[SOGGA11] ZrTi3Fe4H4 in No. 42: V/N = 10 Å³/atom
[SevenNet-l3i5 (machine-learned potential)] RbMnVCl6 in No. 149: V/N = 30 Å³/atom
[DFT (PBEsol)] CoPd in No. 166: V/N = 13 Å³/atom
[r2SCAN meta-GGA] D019 Ti3In: V/N = 18 Å³/atom
[PET-OMAD-S (machine-learned potential)] RuOsTe4 in No. 10: V/N = 23 Å³/atom
[SevenNet-0+D3(BJ) (machine-learned potential)] Rb2KNb3O9 in No. 156: V/N = 14 Å³/atom
[r2SCAN+D3(BJ)] PtCd2Ag2 in No. 8: V/N = 17 Å³/atom
[PET-OMat-S (machine-learned potential)] Sc4Ta2B3C in No. 1: V/N = 16 Å³/atom